Calculated properties

1. AlIn2Sb2As in Imm2: DFT-PBEsol atomic volume 30.3 A^3/atom
2. Fe3MnPtNi in P4mm, (110) surface, 3.6 Å film: DFT-r2SCAN work function Φ 4.61 eV